First-principles data

## YScGe2 (Pm)
LDA results
density of states within about 0.4 eV of the Fermi level: 0.544 states/eV per atom

## ordered Zr1.5Ti0.5N (Amm2)
rSCAN results
density of states within about 0.4 eV of the Fermi level: 0.492 states/eV per atom

## LaScOTe2 (P4/nmm)
GAM results
remark: doubtful
density of states within about 0.4 eV of the Fermi level: 0.263 states/eV per atom

## Mn2PtNi9 (P-3m1)
HSE results
density of states within about 0.4 eV of the Fermi level: 0.319 states/eV per atom
spin polarisation near the Fermi level: -42.61 %
largest spin moment on one atom: 4.092 μB
energy of mixing from MnNi3 and PtNi3 in the Pm-3m structure: 19.87 meV/atom

## TiHfTaGe6 (P2)
HSE03 results
density of states within about 0.4 eV of the Fermi level: 0.271 states/eV per atom

## CaFe2SiP (I4mm)
optB88-vdW results
density of states within about 0.4 eV of the Fermi level: 0.817 states/eV per atom

## ordered Ta2CSeTe0.5S0.5 (Cm)
BEEF-vdW results
density of states within about 0.4 eV of the Fermi level: 0.232 states/eV per atom

## Sc4Au4CuAg3 (I4mm)
r²SCAN results
density of states within about 0.4 eV of the Fermi level: 0.349 states/eV per atom
highest zone-centre vibration of the computed cell: 241.7 cm⁻¹
energy of mixing from ScAuAg and ScAuCu in the P4/mmm structure: 8.302 meV/atom

## ZrNiGe (Pnma), in the TiNiGe lattice
SCAN results
density of states within about 0.4 eV of the Fermi level: 0.383 states/eV per atom

## Sr2Mg5Ga3 (Amm2)
r²SCAN results
density of states within about 0.4 eV of the Fermi level: 0.481 states/eV per atom
highest zone-centre vibration of the computed cell: 270.0 cm⁻¹

## MgCdPd3Si (R3m)
WC results
density of states within about 0.4 eV of the Fermi level: 0.282 states/eV per atom

## MgIn3Sc4Ni2 (Amm2)
r²SCAN results
density of states within about 0.4 eV of the Fermi level: 0.647 states/eV per atom
highest zone-centre vibration of the computed cell: 239.2 cm⁻¹
energy of mixing from Mg2Sc2Ni and In2Sc2Ni in the I4/mmm structure: -49.74 meV/atom

## Sc3NiAl4 (Im-3m)
LDA results
density of states within about 0.4 eV of the Fermi level: 0.677 states/eV per atom
highest zone-centre vibration of the computed cell: 382.9 cm⁻¹

## CaHfZrIr2 (I-4m2)
r²SCAN+SOC results
density of states within about 0.4 eV of the Fermi level: 0.588 states/eV per atom
energy of mixing from CaHf2Ir2 and CaZr2Ir2 in the I4/mmm structure: 1.447 meV/atom

## Na (P63/mmc)
LDA results
density of states within about 0.4 eV of the Fermi level: 0.436 states/eV per atom

## ordered Zr0.5Ti0.5Si (Pmc21)
r²SCAN results
density of states within about 0.4 eV of the Fermi level: 0.348 states/eV per atom

## ordered HfS0.5Se1.25Te0.25 (P3m1)
BEEF-vdW results
density of states within about 0.4 eV of the Fermi level: 0.200 states/eV per atom

## BaNiRuGe2 (F222)
r²SCAN results
density of states within about 0.4 eV of the Fermi level: 0.349 states/eV per atom
highest zone-centre vibration of the computed cell: 286.6 cm⁻¹

## CaMgRh2C2 (Fmmm), in the CaMgRh2N2 lattice
HISS results
density of states within about 0.4 eV of the Fermi level: 0.248 states/eV per atom

## Mo3PtS7Te (P3m1)
LDA results
density of states within about 0.4 eV of the Fermi level: 0.272 states/eV per atom

## BaPdZnGa (Cm)
optPBE-vdW results
density of states within about 0.4 eV of the Fermi level: 0.642 states/eV per atom

## Ti6CdCu2 (Fmmm)
r²SCAN results
density of states within about 0.4 eV of the Fermi level: 0.877 states/eV per atom
highest zone-centre vibration of the computed cell: 303.1 cm⁻¹

## Pt10CuNi (Imm2)
AM05 results
density of states within about 0.4 eV of the Fermi level: 1.615 states/eV per atom
largest spin moment on one atom: 0.000 μB

## RhPt2Cd (C2/m)
WC results
density of states within about 0.4 eV of the Fermi level: 0.845 states/eV per atom

## MoAu5 (C2/m)
r²SCAN results
density of states within about 0.4 eV of the Fermi level: 0.478 states/eV per atom
spin polarisation near the Fermi level: 18.97 %
highest zone-centre vibration of the computed cell: 184.5 cm⁻¹
largest spin moment on one atom: 1.262 μB

## 4Hb-TaS2 (P63/mmc), +0.5% equibiaxial strain in (0001)
rVV10 results
density of states within about 0.4 eV of the Fermi level: 0.556 states/eV per atom
energy relative to the unstrained cell: 0.687 meV/atom
mean in-plane stress, positive in tension: 1.096 GPa

## Pt8PdAu3 (C2/m)
GGA-PBEsol results
density of states within about 0.4 eV of the Fermi level: 1.221 states/eV per atom
shear modulus (Hill average): 56.21 GPa
Young's modulus (Hill average): 156.7 GPa
highest zone-centre vibration of the computed cell: 196.8 cm⁻¹
energy of mixing from Pt2Pd and Pt2Au in the I4/mmm structure: -1.819 meV/atom
Poisson's ratio (Hill average): 0.394

## TaTiVCu (Ama2)
BEEF-vdW results
density of states within about 0.4 eV of the Fermi level: 1.121 states/eV per atom
energy of mixing from Ti2VCu and Ta2VCu in the P42/mmc structure: -19.68 meV/atom

## Li3Rh6SiGe2 (Immm)
GGA-PBEsol results
density of states within about 0.4 eV of the Fermi level: 0.274 states/eV per atom
shear modulus (Hill average): 108.9 GPa
Young's modulus (Hill average): 275.9 GPa
highest zone-centre vibration of the computed cell: 487.6 cm⁻¹
energy of mixing from LiRh2Ge and LiRh2Si in the Fm-3m structure: 1.690 meV/atom
Poisson's ratio (Hill average): 0.267

## TiNiSi4 (C2/m)
GGA-PBEsol results
density of states within about 0.4 eV of the Fermi level: 0.366 states/eV per atom

## ordered Zr0.5Ti1.5N (Amm2)
TM results
density of states within about 0.4 eV of the Fermi level: 0.519 states/eV per atom
energy of mixing from Zr2N and Ti2N in the Pnnm structure: 38.36 meV/atom

## YNi4Ge (Cmmm)
r²SCAN-L results
density of states within about 0.4 eV of the Fermi level: 0.680 states/eV per atom